crystal; symmetry; system; theory; remark; result
amorphous indium gallium zinc oxide with an atomic ratio of In:Ga:Zn = 1:1:4; -; "O atom (bonded to 1 In, 1 Ga and 1 Zn; to 1 In, 1 Ga and 2 Zn without the defect; 3.77 Å from the defect) at interstitial H (charge +1; as a hydroxyl; nearest metals Ga at 2.4 Å, Zn at 2.6 Å, In at 2.6 Å, Ga at 3.1 Å and Ga at 3.5 Å)"; DFT-r2SCAN; "such values missed their lab check; a learned potential made the glass; the sign means little, as η is near 1"; "oxygen-17 quadrupolar coupling C_Q 3.23 MHz; quadrupolar asymmetry 0.97"
oxygen vacancy with incorporated hydrogen near the interface between amorphous HfO2 and the amorphous In2O3 beneath it; -; 0.0 Å into the a-HfO2 from interface 1; DFT-HSE06; "one site in one model; a lower structure may be missing; the passivant doesn't stay bonded at the defect; includes a wider rearrangement of the stack; its depth differs with its charge; not checked against measurements"; "energy gain on capture of a free H atom (positive if bound), Fermi level at the a-In2O3 valence band maximum 5.75 eV; binding energy with respect to atomic H (positive = exothermic binding) at EF = EV + Eg/2 of amorphous In2O3 4.73 eV; dissociation energy for release of a free H atom, EF = E_CBM of a-In2O3 3.71 eV"
B-ditantalum pentoxide; C2/c, monoclinic; interstitial Ar atom; DFT-r2SCAN; "a lower state may be missing; the spin is unsure"; number of unpaired electrons in the 0 charge state 0.0
gas-phase reaction CH3CH2SH + Si(OH)3(Si(OH)3) → SiH(OH)3 + Si(OH)3(SCH2CH3); -; "second reactant: a molecular model of an oxygen vacancy, which is an Si-Si bond; surface modeled: silica"; transition-state theory with Eckart tunneling on PW6B95-D3(BJ)//ωB97X-D3(BJ); not checked against measurements; "log₁₀ of the rate coefficient in cm³ molecule⁻¹ s⁻¹ at 100 °C in the high-pressure limit -38.5; log₁₀ of the rate coefficient in cm³ molecule⁻¹ s⁻¹ at 200 °C in the high-pressure limit -33.7; log₁₀ of the rate coefficient in cm³ molecule⁻¹ s⁻¹ at 300 °C in the high-pressure limit -30.6; log₁₀ of the rate coefficient in cm³ molecule⁻¹ s⁻¹ at 400 °C in the high-pressure limit -28.4"
thermal ALD of CoSi on Co/Si-terminated CoSi(100) from Co2(CO)8, then SiH3N(CH3)2; -; doses: 10 Pa for 2 s then 100 Pa for 10 s, with 5 s purges; a mean-field microkinetic model on optB88-vdW//rev-vdW-DF2 (worse than guessing on published processes); "this model missed its lab check; growth from the precursor alone may be false; the model has no sink for the precursor's carbon, so any that stays limits growth; saturation is unsure, as dense layers rebuild the surface; self-limited growth, off the film's composition, with solid C favoured; may be a numerical spike"; "net growth per cycle (GPC) of Co at 100 °C 0.70 atoms/nm²; net growth per cycle (GPC) of Si at 100 °C 1.4 atoms/nm²"
capture of a free electron by vapor-phase SiCl3(NCO) with dissociation to SiCl3⁻ + NCO; -; -; ωB97M-V//ωB97X-D3(BJ); not checked against measurements; thermochemical threshold Eth(0 K) 2.08 eV
H at the Ir Σ3 (112)[1-10] symmetric tilt GB (fcc); -; one solute per 0.72 nm² of boundary area; DFT-r2SCAN; not checked against measurements; ΔEFS, interstitial solute from bulk Ir to the cleaved surface, solute not relocated after cleavage (negative if bound) -1.72 eV
tantalum disilicide (TaSi2); P6_222, hexagonal; off-center substitutional C at the Ta site; r2SCAN + defect scattering theory; not checked against measurements; "isotropic average of the dilute-limit defect resistivity per at.% 65.3 μΩ cm per at.%; Δρ0,a/c in the dilute limit 76.6 μΩ cm per at.%; specific residual resistivity along the c axis (dilute limit) 42.5 μΩ cm per at.%"
clean TiN(100); -; intact adsorbed GaMe3, areal coverage of 0.86 per square nanometer; r2SCAN on r2SCAN+rVV10 geometries; -; work function of the adsorbate-covered surface 2.94 eV
reduced-density amorphous InGaZnO4 (ρ = 4.75 g cm⁻³); -; "O atom (bonded to 2 In and 1 Zn; 3.76 Å from the defect) at an O vacancy (charge +2; the missing O was bonded to 1 In, 1 Ga and 1 Zn; nearest metals Zn at 1.7 Å, In at 2.3 Å, Ga at 2.3 Å, Ga at 3.3 Å and Zn at 3.5 Å)"; DFT-r2SCAN; "such values missed their lab check; a learned potential made the glass"; "oxygen-17 quadrupolar coupling C_Q 5.65 MHz; quadrupolar asymmetry 0.37"
(O2)_i in amorphous In–Ga–Zn–O (In:Ga:Zn = 4:2:3); -; at a site next to a void, relaxing in charge state 0 to triplet O2 with one O not bonded to any metal and the other bonded to In at 2.59 Å, Fermi level at the CBM, relative to O2 gas; DFT-HSE06; "a learned potential made the glass; not checked against measurements, and a related check on crystals missed; without dispersion; one site in one model; includes a lasting rearrangement of the glass"; formation energy at charge -1 0.25 eV
H-H bond scission in adsorbed H2 to give 2 H* on Mo(321) precovered by 10.8 F nm⁻²; -; simulation cell of 1.11 nm² in the surface plane; r2SCAN+rVV10//rev-vdW-DF2; the same calculation in rev-vdW-DF2 missed its lab check on clean surfaces' barriers; "intrinsic activation energy of the surface step, from the adsorbed reactant 0.33 eV; Ea,rev (from separately adsorbed products) 0.94 eV; transition-state energy relative to the gas-phase reactant 0.24 eV"
alpha-aluminum(III) oxide; R-3c, rhombohedral; F substitutional on O paired with an interstitial H atom, charge -1, spin 1/2, about C1 symmetry, nucleus: O with 4 Al at 1.84 to 2.13 Å, 2.13 Å from the atom with the most spin; r2SCAN on HSE06 geometries; this charge is never the stable one; "oxygen-17 quadrupole coupling constant (QCC) 2.43 MHz; integrated spin magnetization in the atom's Voronoi volume 0.055 electrons"
interstitial hydrogen in amorphous Ga2O3; -; average for O sites with 4 Ga nearest neighbors; DFT-r2SCAN; "a learned potential made the glass; not checked against measurements"; ΔE_site relative to the average oxygen site (charge +1) 0.22 eV
Zn_Hf defect near the interface between amorphous HfO2 and the amorphous In3GaZn2O8 beneath it; -; within a-HfO2, 5.8 Å beyond interface 2, first shell of 6 O; DFT-r2SCAN; "one site in one model; the same calculation in HSE06 missed its lab check"; effective correlation energy U for defect charge q = -1 0.10 eV
gaseous Be; -; name: beryllium atom; ωB97M-V//ωB97X-D3(BJ); not checked against measurements; adiabatic IP 9.03 eV
one carbon atom introduced into the amorphous WSi2 structure; -; in one cell, at the most stable site, with nearby atoms Si 1.89, Si 1.91, Si 1.91, W 2.14, W 2.15 Å away; DFT-r2SCAN; a learned potential made the glass; "lowest of the three C vibrational frequencies with host atoms fixed 608 1/cm; ν2 of C (fixed host, ν1 ≤ ν2 ≤ ν3) 668 1/cm; C vib. freq. (highest of 3, fixed host) 751 1/cm"
a shorted capacitor of wurtzite AlN (0001) between Ni-ended NiSi2(001) electrodes; -; 8 cation planes thick, fluorite-type NiSi2 strained to fit the film, abrupt single-domain model, planes counted from the interface that the polarization points away from; r2SCAN+rVV10; "not checked against measurements; an electrode reconstructed"; "layer-projected DOS at the Fermi energy, cation layer 7 0.0027 per eV per cation; layer-projected DOS at the Fermi energy, cation layer 8 0.014 per eV per cation"
the reactant complex of the gas-phase ligand exchange MoH2Cp2 + AlCl3 → MoHCp2Cl + AlHCl2; -; singlet; r2SCAN-D4//ωB97X-D3(BJ); not checked against measurements; ΔH(298 K) relative to separated reactants -134.8 kJ/mol
interstitial F at the metastable form of the coincidence interface of Al-terminated θ-CuAl2(001) with Ta-terminated WC-type TaN(0001); -; one solute atom per 1.08 nm², matched at 3:15 surface cells, rotated by 15°, TaN strained by 0.1% and -3.7%; DFT-PBEsol; "the same calculation in r2SCAN missed its lab check; an idealized interface, with no sites tried inside the TaN; the clean interface may be only metastable; the conductor would break within itself first; the fracture surfaces are metastable"; Rice-Wang change in work of separation per solute atom, solute on the TaN fracture surface (negative if embrittling) -1.12 eV
organosilicate glass (SiCOH) with CH2 as a quarter of its bridges (modelled as Si32C16O48H32); -; reaction Si-O + NH3 → Si-NH2 + H-O of one molecule with one Si-O bond, mean over 3 typical bonds; rev-vdW-DF2 on r2SCAN+rVV10 geometries; "the same calculation in r2SCAN+rVV10 missed its lab check on reaction energies; the glass is a bond-switching model"; energy of reaction from the separated gas molecule and glass, negative when energetically favored 1.22 eV
Ni(EtCp) adsorbed on Si-terminated NiSi2(111); -; -; rev-vdW-DF2; -; "shortest Ni-Si distance (adsorbate Ni, surface Si) 2.27 Å; nearest-neighbour distance from adsorbate Ni to surface Ni 2.59 Å; shortest C-Si distance (adsorbate C, surface Si) 2.00 Å; r_max(C–C), adsorbate-internal bonds 1.53 Å; max. Ni-C bond length (adsorbate) 2.25 Å"
gas-phase reaction SbH2(SMe) → SbH + MeSH; -; -; ωB97M-V//PBE0-D3(BJ); not checked against measurements; "reaction enthalpy at 298 K 128.8 kJ/mol; G(products) − G(reactants) at 298 K and 1 bar 87 kJ/mol; G(products) − G(reactants) at 500 K and 1 bar 58 kJ/mol; G(products) − G(reactants) at 700 K and 1 bar 30 kJ/mol"
CaSn3; Pm-3m, cubic; r2SCAN lattice parameters and atomic positions; DFT-HSE06; the lattice has imaginary phonons at 295 K in one or more functionals; resistivity–mean free path product, constant-λ approximation 19.7 ×10⁻¹⁶ Ω m²